DFT-HSE06 gives strontium hexagallate (P6_3mc) a formation energy of -2.03 eV per atom.
DFT-r2SCAN predicts that TlUO8HSe2 (P2_1/c) has a formation energy of -1.65 eV per atom.
DFT-r2SCAN predicts that Cu3PSe2S2 (C2) has a formation energy of -0.28 eV per atom.
r2SCAN+rVV10 predicts that CsAgZrTe3 (P21/m) has a formation energy of -0.97 eV per atom.